Calculated properties

Crystal; Space group; System; Theory; Remark; Minimum C–O interatomic distance in charge state +6 [Å]; off-center distance of the C dopant, charge state +6 [Å]
bixbyite In2O3; Ia-3; C on O's site; r2SCAN; this charge state isn't settled; 1.26; 2.25